Computed values

According to a mean-field microkinetic model on RPBE//rev-vdW-DF2 (worse than guessing on published processes), RhCp(CO)2 + (CH3)3CNH2 thermal ALD of Rh on an Rh(111) substrate (doses: 10 Pa for 2 s then 100 Pa for 10 s, with 5 s purges) (remark: this model missed its lab check; the model has no sink for the precursor's carbon, so any that stays limits growth; no growth of Rh, with solid C favoured; that may be false, as this functional puts deposition too far uphill) has a net number of Rh atoms deposited per unit area per cycle at 100 °C of 0.00 atoms/nm², a net number of Rh atoms deposited per unit area per cycle at 200 °C of 0.00 atoms/nm² and a net number of Rh atoms deposited per unit area per cycle at 400 °C of 0.00 atoms/nm².